Simulation summary

Formula & Symmetry & Theory & Formation energy [eV/atom] & lab value \\
\hline
NiAu₄S₃ & P2, no. 3 & r2SCAN+rVV10 & 0.0 & - \\
Mg₇Mo₂O₁₀ & C2, no. 5 & r2SCAN+U & -2.6 & - \\
Sr₂YAlO₅ & P4/mmm, no. 123 & r²SCAN & -3.3 & - \\
TaV2C2 & C2/m & r²SCAN & -0.6 & - \\
V₂FeIr & P4₂/mmc, no. 131 & r²SCAN & -0.4 & - \\
Pt₅Si₂ & I4/m, no. 87 & r²SCAN & -0.7 & - \\
MnP-type palladium monosilicide & - & r²SCAN & -0.5 & formation enthalpy = -54 kJ/mol \\
CeScCdH₇ & C2/m, no. 12 & r2SCAN+rVV10 & -0.4 & - \\
W₂CuSn & Pmm2, no. 25 & r²SCAN & 0.1 & - \\
Mn₂Ir & P4/mmm, no. 123 & r²SCAN & -0.4 & - \\
MgCd₂FeSn₂O₈ & Pmc2₁, no. 26 & r2SCAN+U & -1.8 & - \\
LaRuF₇ & P2₁, no. 4 & r2SCAN+rVV10 & -3.1 & - \\
YBiSnO6 & P321 & r2SCAN+rVV10 & -2.1 & - \\
Ba₂MoSnAs₄ & P1, no. 1 & r²SCAN & -0.7 & - \\
Cr₇Ge & R-3m, no. 166 & r²SCAN & 0.0 & - \\
Cr₂NiIn & C2/m, no. 12 & r²SCAN & -0.1 & - \\
Ni₃InP₅ & Pmn2₁, no. 31 & r2SCAN+rVV10 & -0.4 & - \\
scandium aluminate & R3c, no. 161 & r²SCAN & -3.5 & - \\
ScAlZrSe5 & C2/m & r2SCAN+rVV10 & -1.5 & - \\
NaGaCr₂O₄ & R3m, no. 160 & r2SCAN+U & -2.1 & - \\
Cs3Sc3Ti2S10 & Cm & rev-vdW-DF2 & -1.7 & - \\
V₆WO₁₂ & R-3, no. 148 & r²SCAN & -2.5 & - \\
Bi₃ScIr₄O₁₄ & R-3m, no. 166 & r²SCAN & -1.4 & - \\
Ru₄B & Cm, no. 8 & r²SCAN & -0.1 & - \\